Simulation summary

Crystal; Symmetry; Case; Functional; Result
Ag2CdSnTeS2Se; Cm, monoclinic; +2.4% uniaxial strain along [010], other dimensions held; SOGGA; "strain energy 3.103 meV per atom; uniaxial stress (tension positive) 1.663 GPa"
MnAlSn; P4/nmm, tetragonal; spins up-up-down-down; WC; net magnetization 0.00 μ_B/atom
In5As3S3; Pmm2, orthorhombic; -; B1WC; computed E_g 1.08 eV
Ta2W3Mo2; R-3m, rhombohedral; +1% biaxial strain in the (0001) plane; GGA-PBEsol; "density of states within about 0.2 eV of the Fermi energy 0.417 states/eV per atom; strain energy 4.207 meV per atom; mean in-plane stress σ_∥ (positive = tensile) 4.168 GPa"
MgZrPdAg; F-43m, cubic; -; WC; computed E_g 0.00 eV
Ta3Ir4Al; P4/mmm, tetragonal; -; HSE; computed E_g 0.00 eV
SnPt4S7Se3; P3m1, trigonal; at 3 GPa; GFN1-xTB (tight binding); density of states within about 0.4 eV of the Fermi energy 0.196 states/eV per atom
CoPtGeSi3; R3m, rhombohedral; -; GGA-PBEsol; "C33 209.0 GPa; C44 44.59 GPa; ν (Hill average) 0.374; polycrystalline longitudinal elastic wave velocity v_l 5.350 km s⁻¹; polycrystalline transverse sound velocity 2.403 km s⁻¹; Debye temperature derived from elastic moduli 329.9 K"
Ag2CdSnS2Se2; Fmm2, orthorhombic; -; r²SCAN; "a-axis lattice constant 8.204 angstrom; lattice constant b 8.418 angstrom; lattice constant c 12.15 angstrom; density ρ 5.296 g/cc; average nearest-neighbor distance ⟨d_NN⟩ 2.506 angstrom"
Bi4As3Se; Pm, monoclinic; -; r²SCAN; ΔH_f -0.05 eV atom⁻¹
Sr3PbTi2O9; P-3m1, trigonal; on the lattice of Sr3PbSn2O9; GGA-PBEsol; "photon energy at which the absorption coefficient reaches 10 μm⁻¹ 2.564 eV; reflectance at 589 nm 23.45 %; real part of the complex refractive index at 589 nm 2.878; imaginary part of the refractive index at 589 nm 0.010; real part of the complex refractive index at 193 nm 1.799; imaginary part of the refractive index at 193 nm 1.203"
CuSn2As3; Cc; -; SOGGA11; ΔH_f -0.04 eV atom⁻¹
Cu2HgSnSe2S2; Fmm2, orthorhombic; -1.6% biaxial strain in the (001) plane; HSE; computed minimum direct band gap 0.567 eV
SrB2O3F2; P31m, trigonal; -; GGA-PBEsol; mean atomic volume 9.8 Å3/atom
Ti3Mo3C4; P3m1, trigonal; -; LDA; computed E_g 0.00 eV
GaCu2Ag; P4/mmm, tetragonal; -; PET-OMat-S (machine-learned potential); "arithmetic mean of the Voigt and Reuss shear moduli 27.20 GPa; Hill-averaged Young's modulus 75.29 GPa; C11 153.1 GPa; C12 65.05 GPa; C13 105.8 GPa; C33 114.8 GPa"
La4TiPS2; P2/m, monoclinic; -; HSE; net magnetization 0.43 μ_B/atom
Co3AlCu3; Imm2, orthorhombic; -; PET-OMat-S (machine-learned potential); "arithmetic mean of the Voigt and Reuss shear moduli 58.84 GPa; Hill-averaged Young's modulus 156.6 GPa; ν (Hill average) 0.331; polycrystalline longitudinal elastic wave velocity v_l 5.399 km s⁻¹; polycrystalline transverse sound velocity 2.715 km s⁻¹; Debye temperature derived from elastic moduli 399.1 K"
Li3Ag2Cu; Amm2, orthorhombic; -; r2SCAN+rVV10; density of states within about 0.2 eV of the Fermi energy 0.295 states/eV per atom
Al3B3Sb4As2; P3m1, trigonal; -; r2SCAN+SOC; mean atomic volume 21.8 Å3/atom
ordered GdTa0.5Nb0.5O4; P2, monoclinic; -; TASK; max. atomic spin moment m_s 6.749 μB
Zr2PdSi2; Immm; at 1.5 GPa; r2SCAN+rVV10; density of states within about 0.2 eV of the Fermi energy 0.561 states/eV per atom
Cu3NiTe4; P-43m, cubic; on the lattice of Cu3ZnTe4; MVS; density of states within about 0.2 eV of the Fermi energy 0.646 states/eV per atom
BSeS; P-1, triclinic; -; LDA; computed E_g 1.57 eV